DFT results

At the HSE06 level, isolated bismuth adatom on an unsupported 2H-MoSe2 monolayer (remark: such sites, shapes and spins missed their lab check) shows a z(Bi) − z(outer atomic plane), charge state q = -1 of 2.80 Å and a Bader charge of the Bi atom in charge state -1 of -0.08 e.